Calculated properties

rev-vdW-DF2 gives the reaction Ir(acac)2* → Ir(acac)* + acac* on Ir(111) (acac: acetylacetonate) (remark: this method puts whole depositions too far uphill) a ΔEr (each adsorbed species calculated separately) of -0.17 eV.

rev-vdW-DF2 gives the reaction Ta(CH3O)* + H* → Ta* + CH3OH* on N-terminated ε-TaN(10-11) (remark: this method puts whole depositions too far uphill) a ΔEr (each adsorbed species calculated separately) of 2.29 eV.

rev-vdW-DF2 gives the reaction Rh(CO)* → Rh* + CO* on Rh(111) precovered with 9.9 AlCl per nm² (1.01 nm² cell) (remark: this method puts whole depositions too far uphill; the surface itself rearranges; the layer rearranges into a higher form than its reference, and a lower one may exist; an adsorbed state may be short-lived) a ΔEr (each adsorbed species calculated separately) of 0.47 eV.

r2SCAN+rVV10 gives the reaction Si-O + HF → Si-F + H-O of one molecule with one Si-O bond in BSG (Si₃₀B₈O₇₂, B:Si = 4:15) (average of 3 typical bonds) (remark: this method missed its lab check on reaction energies; the glass is a bond-switching model) a ΔrE relative to the infinitely separated molecule and glass, negative if exoergic of 0.08 eV.